Calculations on TaHfB2C in R3m, No. 160 with r2SCAN yield a shear modulus G of 210 GPa and an E of 505 GPa.

Calculations on Cu5LiNa4O6F2 in P21/m, No. 11 with r2SCAN yield a shear modulus G of 30 GPa and an E of 75 GPa.